[PBE0-D3(BJ) on a saddle from the learned potential OrbMol-v2] oxidative addition reaction Ru(C6H6) + GeH4 → RuH(C6H6)(GeH3) in the gas phase (remark: not checked against measurements; DFT didn't confirm this saddle): electronic energy change from the separated reactants to the transition structure on the singlet potential energy surface = 29.8 kJ/mol
[ωB97M-V on a saddle from the learned potential OrbMol-v2] the gas-phase ligand exchange IrH(CO)4 + Zn(C2H5)2 → Ir(C2H5)(CO)4 + ZnH(C2H5) (remark: not checked against measurements; DFT didn't confirm this saddle): electronic energy change from the separated reactants to the transition structure on the singlet potential energy surface = 243.6 kJ/mol
[r2SCAN-D4 on a saddle from the learned potential OrbMol-v2] the gas-phase ligand exchange Ta(CH3)3Br2 + Al(CH3)3 → Ta(CH3)4Br + Al(CH3)2Br (remark: not checked against measurements; DFT didn't confirm this saddle): electronic energy change from the separated reactants to the transition structure on the singlet potential energy surface = -30.1 kJ/mol